Calculations on GePtZr (P6₃mc, No. 186) with PBEsol yield an elastic constant C33 of 200.9 GPa, an elastic constant C44 of 74.03 GPa, a Poisson's ratio (Hill average) of 0.310, a longitudinal speed of sound in a polycrystal of 4.661 km/s, a transverse speed of sound in a polycrystal of 2.444 km/s and an elastic Debye temperature of 313.4 K.
With r2SCAN, we obtain for Ca₄Ga₂N (I4₁/amd, No. 141) an elastic constant C33 of 76.81 GPa, an elastic constant C44 of 33.93 GPa, a Poisson's ratio (Hill average) of 0.216, a longitudinal speed of sound in a polycrystal of 5.444 km/s, a transverse speed of sound in a polycrystal of 3.275 km/s and an elastic Debye temperature of 379.5 K.
Calculations on Al₂NbW₁₂ (I4/m, No. 87) with PBEsol yield an elastic constant C33 of 435.0 GPa, an elastic constant C44 of 130.1 GPa, a highest zone-centre vibration of the computed cell of 316.0 cm⁻¹, an energy of mixing from AlW4 and NbW4 in the I4/m structure of 22.73 meV/atom, a Poisson's ratio (Hill average) of 0.310 and a longitudinal speed of sound in a polycrystal of 5.099 km/s.
With PBEsol, we obtain for Al₂Ti₃W₃ (R32, No. 155) an elastic constant C33 of 277.3 GPa, an elastic constant C44 of 79.03 GPa, a Poisson's ratio (Hill average) of 0.332, a longitudinal speed of sound in a polycrystal of 5.233 km/s, a transverse speed of sound in a polycrystal of 2.626 km/s and an elastic Debye temperature of 351.9 K.